Simulation summary

Crystal & Space group & Case & Method & Principal ¹⁷O hyperfine value (smallest in size) [MHz] & Principal ¹⁷O hyperfine value (middle in size) [MHz] & Principal ¹⁷O hyperfine value (largest in size) [MHz] & Core-polarization part of the isotropic ¹⁷O hyperfine coupling [MHz] \\
\hline
alpha-quartz silica & P3$_{2}$21, #154 & H in an interstitial position adjacent to O-site C, charge 0, spin 1/2, about C1 symmetry, nucleus: O with 2 Si at 1.61 Å, 3.3 Å from the atom with the most spin & hybrid DFT (HSE06) & -3.43 & -3.46 & -6.78 & 0.64 \\
beta-gallium oxide & - & H in an interstitial position adjacent to Ga-site Fe, charge +1, spin 5/2, on the Ga site with 6 O at a mean 2.00 Å, about Cs symmetry, nucleus: O with 3 Ga at 1.87 to 2.10 Å and 1 Fe at 1.97 Å, 1.97 Å from the atom with the most spin & hybrid DFT (HSE06) & -7.92 & -8.34 & -18.7 & 3.37 \\